* Ba3 O9 Sc2 U1 [P-3m1]: r2SCAN electrons per atom (filled shells, U 5f) 2.5, band centre from the valence band top (filled shells, U 5f) -2.17 eV, electrons per atom (filled shells, O 2p) 4.9, band centre from the valence band top (filled shells, O 2p) -1.86 eV
* calcium scandium germanate [Ia-3d]: r2SCAN electrons per atom (filled shells, Sc 3d) 1.2, band centre from the valence band top (filled shells, Sc 3d) -2.34 eV, electrons per atom (filled shells, Ge 4s) 0.5, band centre from the valence band top (filled shells, Ge 4s) -6.33 eV, electrons per atom (filled shells, Ge 4p) 1.0, band centre from the valence band top (filled shells, Ge 4p) -3.51 eV
* Cl9 K3 Mn2 Sn1 [P-3m1]: r2SCAN+U+rVV10 electrons per atom (filled shells, Sn 5p) 1.4, electrons per atom (filled shells, Cl 3p) 5.7, band centre from the valence band top (filled shells, Cl 3p) -2.96 eV
* lead magnesium niobate [Cm]: r2SCAN electrons per atom (filled shells, Pb 6s) 1.8, band centre from the valence band top (filled shells, Pb 6s) -5.55 eV, electrons per atom (filled shells, Pb 6p) 0.9, band centre from the valence band top (filled shells, Pb 6p) -3.06 eV, electrons per atom (filled shells, Nb 4d) 2.5, band centre from the valence band top (filled shells, Nb 4d) -4.17 eV
* C14H14N4O7 [P21]: r2SCAN+rVV10 electrons per atom (filled shells, N 2p) 2.7, band centre from the valence band top (filled shells, N 2p) -6.59 eV
* Ni5 Si1 [Cm]: r2SCAN electrons per atom (filled shells, Ni 3d) 8.9, band centre from the Fermi level (filled shells, Ni 3d) -2.15 eV, electrons per atom (filled shells, Si 3p) 3.1, band centre from the Fermi level (filled shells, Si 3p) -5.47 eV
* Mg4 Pt5 Sn6 [R3m]: r2SCAN electrons per atom (filled shells, Pt 5d) 9.2, band centre from the Fermi level (filled shells, Pt 5d) -3.65 eV, electrons per atom (filled shells, Sn 5s) 1.6, band centre from the Fermi level (filled shells, Sn 5s) -7.58 eV, electrons per atom (filled shells, Sn 5p) 2.9, band centre from the Fermi level (filled shells, Sn 5p) -3.32 eV
* Ag1 Pd4 Se1 [P21/m]: r2SCAN electrons per atom (filled shells, Pd 4d) 9.3, band centre from the Fermi level (filled shells, Pd 4d) -2.41 eV, electrons per atom (filled shells, Ag 4d) 9.9, band centre from the Fermi level (filled shells, Ag 4d) -4.03 eV, electrons per atom (filled shells, Se 4p) 4.2, band centre from the Fermi level (filled shells, Se 4p) -4.75 eV